Crystal; Symmetry; Theory; Remark; Energy of mixing ΔE_mix (reference states: Ba5Zn6 and Ba5Cd6, both in space group P-6m2) [meV per atom]
Ba5ZnCd5; Amm2, No. 38; DFT-HSE06; doubtful: it includes the strain energy of another functional's geometry; 2.411